Ge49Se51 glass by r²SCAN+rVV10 (remark: a learned potential made the glass; this method failed its lab check; its conductivities tend to be low) => kAF (T = 100 K) 0.178 W m-1 K-1, kAF (T = 150 K) 0.191 W m-1 K-1, kAF (T = 200 K) 0.197 W m-1 K-1, kAF (T = 250 K) 0.200 W m-1 K-1, kAF (T = 400 K) 0.203 W m-1 K-1, kAF (T = 500 K) 0.204 W m-1 K-1
Si0.62B0.38OxNy glass (N/(N+O) = 0.62) by r²SCAN+rVV10 (remark: a learned potential made the glass) => specific heat capacity in the harmonic approximation at 100 K 0.208 J/g·K, specific heat capacity in the harmonic approximation at 150 K 0.365 J/g·K, specific heat capacity in the harmonic approximation at 200 K 0.510 J/g·K, specific heat capacity in the harmonic approximation at 250 K 0.639 J/g·K, specific heat capacity in the harmonic approximation at 300 K 0.751 J/g·K, specific heat capacity in the harmonic approximation at 400 K 0.927 J/g·K
Si0.51Sr0.34Al0.15O1.585 glass by r²SCAN+rVV10 (remark: a learned potential made the glass) => specific heat capacity in the harmonic approximation at 500 K 0.728 J/g·K, specific heat capacity in the harmonic approximation at 600 K 0.765 J/g·K
Al0.84La0.08Si0.08O1.54 glass by r²SCAN+rVV10 (remark: a learned potential made the glass) => Cahill–Pohl κ_min at 300 K 1.3 W m-1 K-1, glass-limit thermal conductivity from Cahill's formula for T ≫ ΘD 1.7 W m-1 K-1, vL 7.22 km/s, transverse speed of sound 3.98 km/s
In0.8Zr0.12Hf0.08O1.6 glass by r²SCAN+rVV10 (remark: a learned potential made the glass; this method failed its lab check; its conductivities tend to be low) => Allen–Feldman (AF) thermal conductivity at T = 300 K 0.836 W m-1 K-1, thermal diffusivity at 300 K 0.336 mm²/s
Si0.58N0.3H0.12 glass (2.165 g/cm3) by r²SCAN+rVV10 (remark: a learned potential made the glass; this method failed its lab check; its conductivities tend to be low) => Allen–Feldman (AF) thermal conductivity at T = 300 K 0.718 W m-1 K-1, thermal diffusivity at 300 K 0.434 mm²/s
Si0.54Mg0.4B0.06O1.57 glass by r²SCAN+rVV10 (remark: a learned potential made the glass; this method failed its lab check; its conductivities tend to be low) => Allen–Feldman (AF) thermal conductivity at T = 300 K 0.968 W m-1 K-1, thermal diffusivity at 300 K 0.471 mm²/s
amorphous Hf–Ge–O (30.7 at.% Hf, 2.7 at.% Ge and 66.7 at.% O) by r²SCAN+rVV10 (remark: a learned potential made the glass) => specific heat capacity in the harmonic approximation at 500 K 0.330 J/g·K, specific heat capacity in the harmonic approximation at 600 K 0.341 J/g·K
Ag15Sb35Se50 glass by r²SCAN+rVV10 (remark: a learned potential made the glass) => high-frequency dielectric constant ε∞ 14.2, ε(0) 35.5
Si0.41Na0.32Al0.27O1.385 glass by r²SCAN+rVV10 (remark: a learned potential made the glass) => mean Born effective charge (BEC) on aluminum atoms 2.54 e, mean Born effective charge (BEC) on sodium atoms 1.09 e, mean Born effective charge (BEC) on oxygen atoms -1.62 e, mean Born effective charge (BEC) on silicon atoms 2.97 e
non-crystalline Si20Ta25Zr55 by DFT (r2SCAN) (remark: a learned potential made the glass; this method failed its lab check) => κ_total(100 K) 1.73 W m-1 K-1, κ_total(150 K) 2.46 W m-1 K-1, κ_total(200 K) 3.17 W m-1 K-1, κ_total(250 K) 3.87 W m-1 K-1, κ_total(400 K) 6.02 W m-1 K-1, κ_total(500 K) 7.47 W m-1 K-1
non-crystalline Mg12Ni69Si19 by DFT (r2SCAN) (remark: a learned potential made the glass; not converged) => 300 K thermopower -3.3 μV K⁻¹